DFT results

[optB88-vdW//rev-vdW-DF2] H elimination from the cod ligand, Cu(hfac)(cod)* → Cu(cyclo[CH2CH2CHCHCH2CHCHCH])(hfac)* + H*, on Al-terminated θ-CuAl2(001) at a CH3 precoverage of 3.8 nm⁻², 1.83 nm² cell, cod: 1,5-cyclooctadiene, hfac: hexafluoroacetylacetonate (remark: the same calculation in rev-vdW-DF2 missed its lab check on clean surfaces' barriers; the surface itself rearranges; the search may have missed a lower arrangement of the layer): E_TS relative to the gas-phase reactant = -2.06 eV